Simulation summary

TaNb2MoC2 (space group P3m1) / HSE06 hybrid DFT / DOS within ~0.4 eV of EF: 0.284 states/eV per atom
palladium monotelluride (space group R-3m), As(Te) center, 1 in 14 / HSE06 hybrid DFT (remark: doubtful: it includes the strain energy of another functional's geometry) / substitutional energy: 0.51 eV